DFT results

With transition-state theory with Eckart tunneling on PW6B95-D3(BJ)//ωB97X-D3(BJ), we obtain for the gas-phase oxidative addition Ru(tmm)(CO)2 + NH3 → RuH(NH2)(tmm)(CO)2 (tmm: trimethylenemethane) (remark: the same calculation in ωB97M-V missed its lab check on rates; may be far slower at low pressure; the pair may be trapped as a complex) a log10 k_HPL at 100 °C (k in cm³/molecule/s) of -28.6, a log10 k_HPL at 200 °C (k in cm³/molecule/s) of -25.4, a log10 k_HPL at 300 °C (k in cm³/molecule/s) of -23.3 and a log10 k_HPL at 400 °C (k in cm³/molecule/s) of -21.7.
Calculations on the gas-phase protolysis Ru(CH3)Cp(CO)2 + CH3OH → Ru(CH3O)Cp(CO)2 + CH4 with transition-state theory with Eckart tunneling on PBE0-D3(BJ)//ωB97X-D3(BJ) (remark: the same calculation in ωB97M-V missed its lab check on rates) yield a log10 k_HPL at 100 °C (k in cm³/molecule/s) of -42.1, a log10 k_HPL at 200 °C (k in cm³/molecule/s) of -36.2, a log10 k_HPL at 300 °C (k in cm³/molecule/s) of -32.4 and a log10 k_HPL at 400 °C (k in cm³/molecule/s) of -29.6.
Calculations on the gas-phase abstraction MoBr4 + CH3 → MoBr3 + CH3Br with transition-state theory with Eckart tunneling on ωB97M-V//ωB97X-D3(BJ) (remark: not checked against measurements) yield a log10 k_HPL at 100 °C (k in cm³/molecule/s) of -15.6, a log10 k_HPL at 200 °C (k in cm³/molecule/s) of -14.8, a log10 k_HPL at 300 °C (k in cm³/molecule/s) of -14.3 and a log10 k_HPL at 400 °C (k in cm³/molecule/s) of -13.9.
Calculations on the gas-phase reaction Si(CH3)3(OCH3) + Si(OH)3(Si(OH)3) → Si(CH3)3(Si(OH)3) + Si(OH)3(OCH3) (second reactant: a molecular model of an oxygen vacancy, which is an Si-Si bond; surface modeled: silica) with transition-state theory with Eckart tunneling on r²SCAN-D4//ωB97X-D3(BJ) (remark: not checked against measurements) yield a log10 k_HPL at 100 °C (k in cm³/molecule/s) of -37.1, a log10 k_HPL at 200 °C (k in cm³/molecule/s) of -33.0, a log10 k_HPL at 300 °C (k in cm³/molecule/s) of -30.3 and a log10 k_HPL at 400 °C (k in cm³/molecule/s) of -28.4.
Calculations on the gas-phase abstraction InF3 + H → InF2 + HF with transition-state theory with Eckart tunneling on r²SCAN-D4//ωB97X-D3(BJ) (remark: overstated, as the saddle lies below the reactants) yield a log10 k_HPL at 100 °C (k in cm³/molecule/s) of -8.7, a log10 k_HPL at 200 °C (k in cm³/molecule/s) of -8.7, a log10 k_HPL at 300 °C (k in cm³/molecule/s) of -8.8 and a log10 k_HPL at 400 °C (k in cm³/molecule/s) of -8.9.
Calculations on the gas-phase reaction Si(CH3)3(OCH3) + Si(OH)(OSiH3)3 → Si(OH)(CH3)3 + Si(OCH3)(OSiH3)3 (second reactant: a molecular model of a lone silanol; surface modeled: silica) with transition-state theory with Eckart tunneling on r²SCAN-D4//ωB97X-D3(BJ) (remark: not checked against measurements; part of the path wasn't followed, so the barrier may be higher) yield a log10 k_HPL at 100 °C (k in cm³/molecule/s) of -29.3, a log10 k_HPL at 200 °C (k in cm³/molecule/s) of -27.0, a log10 k_HPL at 300 °C (k in cm³/molecule/s) of -25.4 and a log10 k_HPL at 400 °C (k in cm³/molecule/s) of -24.3.
Calculations on the gas-phase reaction SiCl(CH3)3 + SiH(OSiH3)3 → Si(CH3)3(Si(OSiH3)3) + HCl (second reactant: a molecular model of a hydride; surface modeled: silica) with transition-state theory with Eckart tunneling on PW6B95-D3(BJ)//ωB97X-D3(BJ) (remark: not checked against measurements) yield a log10 k_HPL at 100 °C (k in cm³/molecule/s) of -45.4, a log10 k_HPL at 200 °C (k in cm³/molecule/s) of -38.9, a log10 k_HPL at 300 °C (k in cm³/molecule/s) of -34.6 and a log10 k_HPL at 400 °C (k in cm³/molecule/s) of -31.6.
Calculations on the gas-phase reaction SiCl(CH3)3 + HOSiH2OSiH2OH → Si(CH3)3(OSiH2OSiH2OH) + HCl (second reactant: a molecular model of a pair of neighbouring silanols; surface modeled: silica) with transition-state theory with Eckart tunneling on PBE0-D3(BJ)//ωB97X-D3(BJ) (remark: not checked against measurements; a proton relay through the neighboring OH wasn't searched, and can be far lower) yield a log10 k_HPL at 100 °C (k in cm³/molecule/s) of -28.2, a log10 k_HPL at 200 °C (k in cm³/molecule/s) of -25.7, a log10 k_HPL at 300 °C (k in cm³/molecule/s) of -24.1 and a log10 k_HPL at 400 °C (k in cm³/molecule/s) of -22.9.